When orthorhombic Sc5InN6 (scandium indium nitride) (Cmmm) (+2% biaxial strain in (100), no Poisson relaxation) is calculated with AM05, the mean electron mass is 0.26 electron masses.
When monoclinic GeO6Si2 (C2) (uniaxially strained by -1% along [100]) is calculated with DFT (PBEsol), the mean electron mass is 0.53 electron masses.
We ran GLLB-SC on monoclinic Cd3ZnTe4 (cadmium zinc telluride) (Cm) (-1.5% biaxial strain parallel to (001)) and found that its mean electron mass is 0.09 electron masses.
We ran PBE+D3(BJ) on monoclinic indium disilicate (In2Si2O7) (C2/m) and found that its mean electron mass is 0.34 electron masses.
When triclinic Hf4O7S (P1) (under uniaxial strain of +2% in the [010] direction, other dimensions fixed) is calculated with DFT (PBE), the mean electron mass is 1.65 electron masses.
When Pb2AsTaO6 (Amm2) is calculated with DFT-LDA, the mean electron mass is 0.42 electron masses.
When cubic Ag2LiScCl6 (silver lithium scandium chloride) (Fm-3m) (at p = 6 GPa) is calculated with DFT (PBEsol), the mean electron mass is 0.31 electron masses.
When Li3Bi (Fm-3m) (at 2 GPa) is calculated with DFT (PBEsol), the mean electron mass is 0.36 electron masses.